DFT results

| Crystal | Symmetry | System | Functional | Remark | ΔE_sub [eV] |
|---|---|---|---|---|---|
| HfSn3S8 | Pm | In substituting for Sn (site 2 of 3), 1 in 6 | HSE06+D3(BJ) | doubtful: it includes the strain energy of another functional's geometry | 1.02 |